compound  system  method  remark  IAO partial charge on Ga in the ground state [e]
pseudomorphic Al0.25Ga0.75N on GaN(0001)  Ga atom (bonded to 3 N at 1.86 to 1.87 Å; 2.4 Å from the defect's centre; 0.8 Å into the Al0.25Ga0.75N from the interface at the N face (000-1) of GaN) at an N vacancy (charge +3; 1.6 Å into the Al0.25Ga0.75N from the interface at the N face (000-1) of GaN) in a stack  DFT-HSE06  one small model of the interface; the alloy is an ordered stand-in  0.89